DFT results

| Crystal | System | Functional | Remark | log₁₀ of the equilibrium fractional surface coverage of the undissociated molecule at 250 °C, reactions excluded |
|---|---|---|---|---|
| amorphous SiO2 with 4.1 OH per nm² | H2O adsorbed on a full inhibitor layer of acetic acid (bound by AcOH + OH* → C2H3O2* + H2O; 3.4 per nm²), 1.45 nm² cell, gas at 10 Pa | transition-state theory on r²SCAN+rVV10 | this method missed its lab check on layers' densities and losses; one patch of a glass that a learned potential made; the slab has a lower form | -6.5 |